1. β-Si3N4(0001) surface with 6.0 NH2 and 6.0 NH groups per nm², surface N atom (bonded to 2 H and Si, and to Ni of the adsorbate; 0.1 Å below the adsorbate-free surface's top heavy atom; one of 2 alike) beside the adsorbed product of the step N-H* + NiCp2 → N-Ni(C5H5)* + CpH, coverage 0.67 per nm²: r2SCAN ΔSCF on r2SCAN+rVV10 geometries (remark: its lab check passed, but had no case like this; the product may have lower forms) BE(N 1s) relative to E_vac of the surface prior to adsorption (single-line experimental calibration) 402.61 eV, N 1s BE shift from the substrate signal 2.19 eV, initial-state contribution to the N 1s core-level shift relative to the substrate peak 1.71 eV, relaxation contribution to the N 1s chemical shift with respect to the substrate peak 0.48 eV